HSE03 predicts that a sheet of SnPbPt2S3Se5 (remark: doubtful: it includes the strain energy of another functional's geometry) has a mixing enthalpy ΔH_mix with respect to Sn2Pt2S3Se5 and Pb2Pt2S3Se5 in the same 2D structure of 3.201 meV/atom.